Formula, Case, Theory, Remark, Areal density of contacts from the film's Hf to the electrode's Al [per nm²], Shortest length of contacts from the film's Hf to the electrode's Al [Å], Mean length of contacts from the film's Hf to the electrode's Al [Å], Areal density of contacts from the film's Zr to the electrode's Al [per nm²], Shortest length of contacts from the film's Zr to the electrode's Al [Å], Mean length of contacts from the film's Zr to the electrode's Al [Å]
a shorted capacitor of polar (Pca21) Hf0.5Zr0.5O2 (001) between RuAl(110) electrodes, "8 cation planes thick, ordered alloy, CsCl-type RuAl strained to fit the film, abrupt single-domain model, polarization counted from cubic fluorite, with 1/2 O removed and 1/2 F added for each outermost cation at its top interface, polarized away from the top interface, at the interface that the polarization points away from", r²SCAN+rVV10, not checked against measurements, 5.0, 3.04, 3.32, 3.8, 3.11, 3.27